Computed values

At the rev-vdW-DF2 level, the band of the bend of OH bonded to two Al (mixed with the bend of OH bonded to two Al and Hf; the lower in wavenumber of 2 such; one mode per cell) at the reacting site after the step O-H* + HfCl4 → O-HfCl3* + HCl on hydroxyl-terminated α-Al2O3(0001) (15.3 μ-OH/nm²) (1.4 nm² cell) (remark: such values missed their lab check in r2SCAN+rVV10; the product may have lower forms) shows a harmonic wavenumber of 828 cm-1.
At the rev-vdW-DF2 level, the band of the Ru-C stretch of CH bonded to two C and Ru (mixed with the motion of the slab's own bonds; Ru-Si stretch of Si bonded to Ru and four Si; the lower in wavenumber of 2 such; one mode per cell) at the reacting site after the step Si-H* + RuCp2 → Si-Ru(C5H5)* + CpH on Si(100)-(2×1), with one H on each dimer atom (1.2 nm² cell) (remark: the product may have lower forms; less sure, as it couples to atoms that were held) shows a harmonic wavenumber of 334 cm-1.
At the rev-vdW-DF2 level, the band of the bend of NH bonded to three Ti (the 2nd highest in wavenumber of 3 such; 10 modes per cell) on TiN(111), with a full layer of NH in the places of the next N (0.9 nm² cell) (remark: such values missed their lab check in r2SCAN+rVV10; an idealized termination; less sure, as it couples to atoms that were held) shows a harmonic wavenumber (intensity-weighted mean) of 625 cm-1.
At the rev-vdW-DF2 level, the band of the Hf-O stretch of OH bonded to Hf (mixed with the Hf-O stretch of O bonded to two Hf; skeletal bend at Hf bonded to five O; one mode per cell) at the reacting site after the step Hf-O-H* + HfCl4 → Hf-O-HfCl3* + HCl (earlier: HfCl4 binds at O-H and loses Cl as HCl, then H2O replaces the grafted group's Cl with OH, releasing HCl (three times)) on Q³ α-cristobalite SiO2(101) surface (4.9 SiOH nm⁻²) (1.6 nm² cell) (remark: such values missed their lab check in r2SCAN+rVV10; the product may have lower forms) shows a harmonic wavenumber of 626 cm-1.
According to PBEsol at r²SCAN's lattice, a C–C defect pair (CSi–CSi) in beta-Si3N4 (charge -2, Cs symmetry, local vibrational mode: the 2nd highest of 3 found about its light atoms, in a phonon gap) (remark: its lab check passed, but had no case like this; further local modes may be missing) has a harmonic wavenumber (84-site cell, one k-point) of 768 cm-1.
According to rev-vdW-DF2, the band of the N-C stretch of CH3 bonded to N (mixed with the C-C stretch of CH3 bonded to C; skeletal bend at Hf bonded to Ge and three N; the lower in wavenumber of 2 such; 3 modes per cell) at the reacting site after the step Ge-H* + Hf(NEtMe)4 → Ge-Hf(NEtMe)3* + HNEtMe on Ge(100)-(2×1), with one H on each dimer atom (1.3 nm² cell) (remark: the product may have lower forms) has a harmonic wavenumber (intensity-weighted mean) of 993 cm-1.
According to rev-vdW-DF2, the band of the antisymmetric Hf-O stretch of O bonded to three Hf (mixed with the skeletal bend at Hf bonded to Cl and six O; one mode per cell) at the reacting site after the step O-H* + HfCl4 → O-HfCl3* + HCl on OH-covered monoclinic HfO2(-111) (2.3 terminal OH nm⁻², 2.3 bridging OH nm⁻²) (1.3 nm² cell) (remark: such values missed their lab check in r2SCAN+rVV10; the product may have lower forms) has a harmonic wavenumber of 647 cm-1.
At the ωB97X-D3(BJ) level, gaseous Sb(NH2)⁺ (doublet, cation of: amidoantimony) shows a harmonic wavenumber (mode 1 of 6 in ascending order) of 648 cm-1, a harmonic wavenumber (mode 2 of 6 in ascending order) of 753 cm-1, a harmonic wavenumber (mode 3 of 6 in ascending order) of 766 cm-1, a harmonic wavenumber (mode 4 of 6 in ascending order) of 1578 cm-1, a harmonic wavenumber (mode 5 of 6 in ascending order) of 3530 cm-1 and a harmonic wavenumber (mode 6 of 6 in ascending order) of 3632 cm-1.